Relaxed structures from a DFT study of Pt on Si's site at the Frank partial of vacancy type in Si (Fd-3m)

They can include metastable forms and reference structures, such as a clean host or a free molecule. Learned potentials proposed many of the starting structures, and made any amorphous part.

The defect in the dipole's cell (PtSi615, charge +2), relaxed in r2SCAN:
616
Lattice="21.269 -20.057 -2.2998 19.0102 20.057 1.6686 0 0 15.3992" pbc="T T T"
Si 34.03 -6.043 -0.572
Si 34.032 -3.644 -0.586
Si 29.579 -3.143 -0.588
Si 36.266 -2.789 -0.601
Si 31.857 -7.052 -0.542
Si 22.993 -13.382 -0.358
Si 23.028 -11.027 -0.364
Si 29.713 -10.591 -0.444
Si 25.253 -10.155 -0.393
Si 25.292 -7.792 -0.397
Si 20.744 -7.294 -0.359
Si 27.475 -6.788 -0.433
Si 20.742 -4.983 -0.357
Si 27.507 -4.407 -0.416
Si 22.948 -4.211 -0.365
Si 18.61 -1.138 -0.378
Si 18.431 -17.279 -0.327
Si 20.705 -16.525 -0.339
Si 20.738 -14.172 -0.335
Si 16.186 -13.319 -0.296
Si 16.2 -10.956 -0.29
Si 18.483 -10.338 -0.327
Si 18.502 -8.016 -0.337
Si 14.02 -6.881 -0.294
Si 14.036 -4.546 -0.333
Si 16.344 -4.17 -0.348
Si 22.8 -1.928 -0.301
Si 11.761 -9.716 -0.192
Si 11.728 -7.327 -0.162
Si 24.914 -1.092 -0.23
Si 24.793 1.181 -0.207
Si 7.357 -6.056 -0.082
Si 7.389 -3.636 -0.04
Si 9.659 -2.887 -0.046
Si 2.812 -0.381 0.05
Si 0.56 0.391 0.032
Si 27.043 1.421 -0.017
Si 7.31 0.441 0.132
Si 9.547 -0.348 0.241
Si 30.536 0.433 1.175
Si 32.882 -2.869 1.341
Si 13.184 -1.368 1.266
Si 32.815 -0.431 1.285
Si 39.688 -0.381 1.316
Si 37.434 0.393 1.301
Si 30.713 -6.323 1.385
Si 30.719 -3.895 1.351
Si 15.463 -1.14 1.424
Si 30.605 2.961 1.381
Si 32.887 3.669 1.379
Si 32.919 6.085 1.416
Si 26.366 -13.253 1.538
Si 26.396 -10.874 1.526
Si 28.574 -9.877 1.486
Si 28.609 -7.486 1.481
Si 24.144 -7.108 1.535
Si 24.166 -4.762 1.549
Si 26.358 -3.756 1.525
Si 15.438 1.126 1.525
Si 28.557 7.35 1.49
Si 28.521 9.74 1.52
Si 21.857 -17.286 1.583
Si 24.115 -16.488 1.573
Si 17.317 -14.123 1.622
Si 24.139 -14.123 1.564
Si 19.595 -13.419 1.594
Si 19.628 -11.076 1.593
Si 21.883 -10.304 1.565
Si 15.112 -10.093 1.642
Si 21.914 -7.963 1.561
Si 15.109 -7.748 1.626
Si 17.401 -7.24 1.591
Si 17.423 -4.94 1.577
Si 19.646 -4.226 1.569
Si 12.966 -3.654 1.59
Si 19.63 -1.918 1.554
Si 21.779 -1.151 1.611
Si 17.548 1.946 1.596
Si 23.961 4.182 1.645
Si 26.269 4.556 1.626
Si 26.267 6.896 1.605
Si 21.787 8.03 1.647
Si 21.8 10.353 1.647
Si 24.081 10.974 1.613
Si 24.093 13.338 1.626
Si 12.837 -10.643 1.717
Si 26.242 -1.408 1.665
Si 21.731 1.155 1.671
Si 17.358 4.226 1.674
Si 12.772 4.42 1.736
Si 19.56 4.999 1.661
Si 19.546 7.309 1.671
Si 14.989 7.805 1.713
Si 15.02 10.166 1.719
Si 17.248 11.04 1.688
Si 17.277 13.394 1.69
Si 19.533 14.183 1.666
Si 19.559 16.535 1.677
Si 21.832 17.29 1.666
Si 8.412 -6.998 1.826
Si 10.659 -6.37 1.788
Si 10.66 -3.95 1.837
Pt 28.06 0.198 1.795
Si 23.885 1.901 1.753
Si 12.799 6.798 1.755
Si 10.564 10.601 1.774
Si 3.974 -3.552 1.914
Si 6.244 -2.803 1.902
Si 3.991 2.803 1.948
Si 10.69 3.146 1.933
Si 6.226 3.663 1.937
Si 6.238 6.06 1.911
Si 8.416 7.059 1.878
Si 6.193 -0.387 2.031
Si 3.952 0.408 1.985
Si 10.565 0.68 2.223
Si 12.61 -0.116 3.134
Si 36.273 -2.791 3.242
Si 29.704 -0.763 3.204
Si 36.286 -0.396 3.207
Si 34.038 0.401 3.182
Si 31.859 -7.055 3.306
Si 34.034 -6.049 3.273
Si 34.041 -3.653 3.258
Si 29.626 -3.195 3.316
Si 34.02 2.82 3.29
Si 36.294 3.566 3.273
Si 29.713 -10.592 3.405
Si 27.475 -6.79 3.416
Si 27.515 -4.409 3.43
Si 16.464 -1.899 3.368
Si 14.228 1.585 3.445
Si 29.641 3.988 3.352
Si 29.627 6.402 3.396
Si 31.873 7.025 3.358
Si 18.434 -17.278 3.523
Si 20.707 -16.524 3.51
Si 20.739 -14.172 3.514
Si 22.994 -13.382 3.491
Si 23.028 -11.027 3.486
Si 18.485 -10.337 3.523
Si 25.254 -10.156 3.455
Si 18.505 -8.015 3.512
Si 25.292 -7.793 3.455
Si 20.747 -7.292 3.489
Si 20.747 -4.981 3.49
Si 14.036 -4.546 3.517
Si 16.345 -4.17 3.501
Si 22.953 -4.209 3.478
Si 22.831 -1.923 3.519
Si 18.611 -1.138 3.467
Si 18.558 1.164 3.523
Si 27.354 3.602 3.521
Si 25.183 7.764 3.533
Si 25.173 10.112 3.529
Si 27.447 10.669 3.463
Si 16.188 -13.32 3.555
Si 16.203 -10.956 3.559
Si 14.021 -6.881 3.556
Si 24.96 -1.117 3.572
Si 20.706 1.931 3.58
Si 13.973 3.87 3.636
Si 20.658 4.241 3.581
Si 16.163 4.82 3.608
Si 22.881 4.95 3.568
Si 16.158 7.148 3.629
Si 22.892 7.255 3.566
Si 18.384 7.993 3.601
Si 18.401 10.328 3.606
Si 13.879 10.886 3.65
Si 20.656 11.094 3.577
Si 13.904 13.263 3.645
Si 20.681 13.436 3.585
Si 16.131 14.135 3.619
Si 22.958 14.139 3.559
Si 16.149 16.5 3.617
Si 18.407 17.297 3.605
Si 11.762 -9.715 3.659
Si 11.728 -7.326 3.688
Si 24.973 1.15 3.662
Si 27.29 1.246 3.75
Si 11.664 7.493 3.692
Si 11.701 9.882 3.691
Si 7.357 -6.056 3.767
Si 7.388 -3.636 3.809
Si 9.658 -2.887 3.803
Si 9.557 6.327 3.802
Si 2.812 -0.38 3.898
Si 0.561 0.392 3.878
Si 7.362 2.879 3.865
Si 9.544 3.895 3.851
Si 7.308 0.442 3.982
Si 9.545 -0.349 4.091
Si 30.783 0.339 5.039
Si 13.184 -1.368 5.114
Si 33.001 -0.443 5.116
Si 37.436 0.393 5.146
Si 30.734 -6.345 5.249
Si 30.766 -3.93 5.227
Si 32.928 -2.878 5.195
Si 39.689 -0.38 5.163
Si 30.629 2.898 5.237
Si 32.892 3.656 5.234
Si 28.575 -9.876 5.336
Si 28.615 -7.484 5.331
Si 15.463 -1.139 5.272
Si 32.924 6.076 5.267
Si 28.561 7.352 5.34
Si 21.856 -17.286 5.434
Si 24.115 -16.488 5.423
Si 24.139 -14.122 5.414
Si 19.595 -13.422 5.444
Si 26.366 -13.253 5.388
Si 19.624 -11.082 5.443
Si 26.396 -10.874 5.376
Si 21.877 -10.315 5.415
Si 21.9 -7.98 5.412
Si 17.402 -7.239 5.439
Si 24.125 -7.137 5.387
Si 17.425 -4.939 5.425
Si 24.134 -4.807 5.401
Si 19.648 -4.225 5.416
Si 26.321 -3.864 5.38
Si 12.966 -3.654 5.44
Si 19.645 -1.916 5.39
Si 21.799 -1.153 5.44
Si 15.436 1.126 5.373
Si 17.546 1.946 5.44
Si 26.278 6.873 5.436
Si 28.521 9.741 5.372
Si 17.32 -14.124 5.472
Si 15.112 -10.094 5.491
Si 15.11 -7.748 5.476
Si 26.111 -1.568 5.535
Si 21.764 1.152 5.49
Si 17.358 4.226 5.521
Si 23.966 4.179 5.487
Si 26.275 4.522 5.456
Si 19.559 5.001 5.507
Si 19.546 7.31 5.519
Si 21.787 8.03 5.493
Si 21.799 10.354 5.495
Si 17.248 11.04 5.536
Si 24.081 10.975 5.46
Si 24.092 13.339 5.475
Si 17.277 13.394 5.538
Si 19.532 14.183 5.515
Si 19.559 16.536 5.525
Si 21.832 17.291 5.514
Si 12.837 -10.645 5.566
Si 10.658 -6.369 5.638
Si 23.927 1.899 5.567
Si 12.771 4.421 5.585
Si 12.798 6.798 5.604
Si 14.988 7.806 5.562
Si 15.02 10.166 5.568
Si 10.564 10.598 5.623
Si 8.412 -6.997 5.676
Si 10.66 -3.949 5.686
Si 8.416 7.059 5.728
Si 3.973 -3.55 5.763
Si 6.244 -2.802 5.751
Si 27.734 0.13 5.846
Si 3.951 0.408 5.835
Si 3.99 2.803 5.798
Si 10.689 3.146 5.782
Si 6.226 3.663 5.787
Si 6.238 6.059 5.761
Si 6.192 -0.387 5.882
Si 10.564 0.679 6.073
Si 29.722 -0.686 6.876
Si 12.61 -0.118 6.983
Si 34.042 -6.054 7.129
Si 34.058 -3.659 7.117
Si 29.604 -3.153 7.121
Si 36.287 -2.792 7.099
Si 36.327 -0.397 7.077
Si 34.1 0.404 7.05
Si 34.035 2.819 7.143
Si 36.302 3.569 7.125
Si 31.87 -7.068 7.169
Si 16.471 -1.898 7.212
Si 29.632 3.971 7.194
Si 29.629 6.392 7.241
Si 31.872 7.022 7.206
Si 22.995 -13.383 7.342
Si 23.028 -11.029 7.336
Si 29.713 -10.593 7.256
Si 25.255 -10.157 7.307
Si 25.293 -7.796 7.306
Si 20.739 -7.297 7.34
Si 27.482 -6.795 7.269
Si 20.736 -4.987 7.341
Si 27.519 -4.416 7.285
Si 16.346 -4.168 7.349
Si 22.936 -4.216 7.331
Si 18.619 -1.138 7.306
Si 14.225 1.585 7.291
Si 27.447 10.67 7.312
Si 18.437 -17.277 7.377
Si 20.709 -16.524 7.363
Si 20.74 -14.172 7.365
Si 16.186 -13.322 7.404
Si 16.2 -10.959 7.409
Si 18.481 -10.34 7.373
Si 18.499 -8.02 7.362
Si 14.021 -6.88 7.405
Si 14.038 -4.545 7.366
Si 22.777 -1.931 7.386
Si 24.886 -1.113 7.443
Si 18.573 1.165 7.357
Si 20.724 1.931 7.405
Si 27.326 3.675 7.406
Si 20.659 4.24 7.424
Si 22.88 4.95 7.411
Si 22.894 7.254 7.41
Si 25.185 7.756 7.368
Si 18.383 7.994 7.449
Si 25.175 10.107 7.371
Si 20.654 11.096 7.425
Si 20.681 13.438 7.433
Si 22.957 14.141 7.407
Si 11.762 -9.714 7.507
Si 11.729 -7.325 7.538
Si 24.863 1.156 7.545
Si 13.973 3.87 7.484
Si 16.162 4.821 7.456
Si 16.157 7.149 7.477
Si 11.664 7.493 7.543
Si 11.701 9.882 7.542
Si 18.401 10.329 7.455
Si 13.88 10.885 7.5
Si 13.906 13.263 7.495
Si 16.133 14.135 7.468
Si 16.152 16.5 7.466
Si 18.409 17.297 7.454
Si 7.356 -6.054 7.616
Si 7.388 -3.635 7.659
Si 9.659 -2.886 7.653
Si 2.809 -0.38 7.749
Si 0.558 0.392 7.73
Si 27.138 1.386 7.707
Si 7.362 2.879 7.715
Si 9.545 3.894 7.701
Si 9.557 6.326 7.652
Si 7.307 0.441 7.833
Si 9.546 -0.348 7.942
Si 30.735 0.362 8.837
Si 32.967 -0.43 8.94
Si 32.916 -2.868 9.034
Si 13.193 -1.368 8.964
Si 39.698 -0.381 9.025
Si 37.451 0.394 9.014
Si 30.725 -6.323 9.088
Si 30.74 -3.893 9.051
Si 15.474 -1.139 9.12
Si 30.621 2.907 9.084
Si 32.889 3.655 9.081
Si 32.922 6.075 9.116
Si 26.366 -13.253 9.239
Si 26.397 -10.875 9.227
Si 28.576 -9.877 9.188
Si 28.617 -7.486 9.183
Si 24.123 -7.139 9.236
Si 24.126 -4.809 9.249
Si 26.313 -3.863 9.225
Si 19.616 -1.92 9.249
Si 15.44 1.127 9.213
Si 28.558 7.351 9.186
Si 28.523 9.741 9.219
Si 21.857 -17.287 9.286
Si 24.115 -16.489 9.274
Si 17.316 -14.126 9.322
Si 24.139 -14.123 9.265
Si 19.592 -13.424 9.294
Si 19.622 -11.084 9.293
Si 21.875 -10.317 9.265
Si 15.109 -10.096 9.341
Si 21.897 -7.982 9.261
Si 15.106 -7.751 9.326
Si 17.396 -7.243 9.29
Si 17.419 -4.943 9.276
Si 19.639 -4.228 9.267
Si 12.968 -3.653 9.29
Si 21.758 -1.15 9.302
Si 17.55 1.947 9.275
Si 23.949 4.192 9.341
Si 26.252 4.577 9.32
Si 26.265 6.909 9.297
Si 21.786 8.033 9.338
Si 21.798 10.356 9.341
Si 24.08 10.976 9.303
Si 24.092 13.34 9.321
Si 12.835 -10.646 9.415
Si 26.079 -1.57 9.38
Si 21.705 1.153 9.353
Si 23.847 1.916 9.441
Si 17.358 4.226 9.368
Si 12.773 4.42 9.436
Si 19.558 5.001 9.352
Si 19.545 7.311 9.365
Si 14.99 7.805 9.413
Si 15.021 10.166 9.419
Si 17.249 11.04 9.387
Si 17.278 13.394 9.389
Si 19.533 14.183 9.365
Si 19.56 16.536 9.376
Si 21.832 17.29 9.365
Si 8.413 -6.995 9.525
Si 10.659 -6.367 9.487
Si 10.662 -3.948 9.536
Si 12.799 6.798 9.455
Si 10.569 10.59 9.48
Si 3.973 -3.552 9.614
Si 6.244 -2.802 9.602
Si 3.99 2.803 9.649
Si 10.691 3.146 9.632
Si 6.225 3.663 9.637
Si 6.237 6.059 9.611
Si 8.415 7.058 9.579
Si 6.189 -0.387 9.732
Si 27.695 0.13 9.684
Si 3.947 0.407 9.687
Si 10.57 0.679 9.923
Si 29.697 -0.672 10.697
Si 12.618 -0.115 10.831
Si 36.278 -2.79 10.946
Si 36.297 -0.395 10.927
Si 34.055 0.404 10.897
Si 31.862 -7.053 11.011
Si 34.037 -6.047 10.977
Si 34.045 -3.651 10.962
Si 29.59 -3.14 10.962
Si 34.023 2.82 10.993
Si 36.295 3.566 10.975
Si 29.62 3.976 11.041
Si 29.714 -10.592 11.107
Si 27.479 -6.791 11.117
Si 27.511 -4.41 11.131
Si 16.466 -1.9 11.07
Si 14.239 1.585 11.14
Si 29.624 6.396 11.09
Si 31.869 7.022 11.054
Si 18.429 -17.279 11.227
Si 20.705 -16.526 11.212
Si 20.737 -14.174 11.215
Si 22.993 -13.384 11.192
Si 23.027 -11.029 11.185
Si 18.479 -10.342 11.222
Si 25.254 -10.157 11.156
Si 18.497 -8.022 11.212
Si 25.291 -7.795 11.153
Si 20.736 -7.299 11.189
Si 20.732 -4.99 11.19
Si 14.036 -4.546 11.217
Si 16.344 -4.17 11.201
Si 22.932 -4.216 11.18
Si 22.756 -1.933 11.236
Si 18.611 -1.138 11.171
Si 18.536 1.164 11.211
Si 27.313 3.692 11.245
Si 25.173 7.784 11.222
Si 25.169 10.126 11.222
Si 27.446 10.672 11.159
Si 16.181 -13.324 11.254
Si 16.197 -10.961 11.259
Si 14.02 -6.881 11.256
Si 24.861 -1.112 11.29
Si 20.674 1.937 11.261
Si 13.976 3.869 11.335
Si 20.647 4.246 11.275
Si 16.165 4.818 11.307
Si 22.865 4.965 11.262
Si 16.159 7.147 11.328
Si 22.885 7.266 11.26
Si 18.386 7.992 11.299
Si 18.402 10.327 11.306
Si 20.656 11.093 11.276
Si 20.681 13.436 11.285
Si 16.136 14.134 11.321
Si 22.958 14.138 11.257
Si 16.158 16.498 11.322
Si 18.413 17.297 11.308
Si 11.761 -9.714 11.356
Si 11.728 -7.325 11.387
Si 24.833 1.157 11.384
Si 11.666 7.49 11.395
Si 11.705 9.877 11.397
Si 13.882 10.883 11.353
Si 13.91 13.26 11.35
Si 7.357 -6.055 11.467
Si 7.389 -3.636 11.509
Si 9.659 -2.887 11.503
Si 27.106 1.402 11.524
Si 9.557 6.326 11.502
Si 2.809 -0.381 11.605
Si 0.556 0.391 11.591
Si 7.362 2.879 11.565
Si 9.545 3.894 11.551
Si 7.309 0.442 11.681
Si 9.548 -0.348 11.79
Si 30.672 0.371 12.693
Si 13.187 -1.367 12.815
Si 32.917 -0.426 12.799
Si 30.719 -6.316 12.934
Si 30.73 -3.884 12.896
Si 32.903 -2.863 12.882
Si 39.675 -0.38 12.879
Si 37.414 0.392 12.871
Si 30.604 2.912 12.935
Si 32.877 3.654 12.93
Si 28.575 -9.874 13.036
Si 28.614 -7.481 13.032
Si 15.465 -1.139 12.974
Si 32.916 6.074 12.965
Si 28.552 7.357 13.034
Si 21.856 -17.286 13.134
Si 24.115 -16.488 13.123
Si 24.139 -14.122 13.114
Si 19.59 -13.425 13.144
Si 26.366 -13.252 13.089
Si 19.621 -11.084 13.142
Si 26.396 -10.873 13.076
Si 21.875 -10.316 13.114
Si 21.899 -7.98 13.11
Si 17.398 -7.242 13.14
Si 24.124 -7.135 13.084
Si 17.421 -4.942 13.127
Si 24.13 -4.804 13.096
Si 19.643 -4.227 13.119
Si 26.314 -3.849 13.075
Si 12.966 -3.653 13.139
Si 19.629 -1.919 13.108
Si 15.44 1.127 13.076
Si 17.55 1.946 13.145
Si 26.257 6.923 13.138
Si 28.52 9.744 13.068
Si 17.313 -14.127 13.171
Si 15.109 -10.096 13.191
Si 15.107 -7.75 13.176
Si 26.065 -1.554 13.219
Si 21.776 -1.148 13.168
Si 21.674 1.156 13.193
Si 17.358 4.226 13.222
Si 23.941 4.201 13.182
Si 26.241 4.596 13.157
Si 19.559 5.001 13.21
Si 19.546 7.31 13.22
Si 21.786 8.032 13.196
Si 21.799 10.355 13.196
Si 17.25 11.039 13.238
Si 24.08 10.977 13.162
Si 24.092 13.34 13.175
Si 17.278 13.393 13.242
Si 19.534 14.182 13.217
Si 19.56 16.535 13.23
Si 21.833 17.289 13.217
Si 12.833 -10.646 13.264
Si 10.658 -6.369 13.337
Si 23.805 1.926 13.266
Si 12.775 4.418 13.286
Si 12.801 6.795 13.306
Si 14.991 7.804 13.263
Si 15.022 10.165 13.271
Si 10.565 10.599 13.326
Si 8.412 -6.998 13.376
Si 10.661 -3.949 13.386
Si 8.416 7.059 13.429
Si 3.975 -3.552 13.465
Si 6.245 -2.803 13.452
Si 27.629 0.192 13.511
Si 3.954 0.407 13.537
Si 3.991 2.803 13.499
Si 10.691 3.146 13.482
Si 6.226 3.663 13.487
Si 6.238 6.06 13.462
Si 6.194 -0.388 13.581
Si 10.566 0.68 13.772
Si 29.593 -0.678 14.571
Si 12.611 -0.117 14.683
Si 36.252 -0.395 14.79
Si 33.985 0.4 14.776
Si 34.013 2.819 14.843
Si 36.288 3.564 14.824
Si 16.464 -1.899 14.919
Si 29.597 3.983 14.884
Si 29.616 6.4 14.936
Si 31.864 7.022 14.903
Si 14.229 1.584 14.995
Si 27.446 10.669 15.011
Si 18.559 1.165 15.076
Si 20.706 1.932 15.136
Si 27.287 3.695 15.069
Si 20.655 4.242 15.131
Si 22.877 4.952 15.122
Si 22.891 7.257 15.117
Si 25.18 7.768 15.084
Si 25.171 10.115 15.079
Si 20.656 11.094 15.128
Si 20.682 13.436 15.136
Si 22.958 14.139 15.11
Si 13.974 3.868 15.186
Si 16.164 4.819 15.159
Si 16.159 7.147 15.179
Si 11.665 7.493 15.242
Si 18.385 7.992 15.152
Si 11.702 9.882 15.243
Si 18.402 10.327 15.157
Si 13.879 10.887 15.202
Si 13.904 13.266 15.199
Si 16.131 14.136 15.171
Si 16.148 16.501 15.172
Si 18.406 17.297 15.158
Si 7.363 2.879 15.414
Si 9.546 3.894 15.401
Si 9.558 6.326 15.352
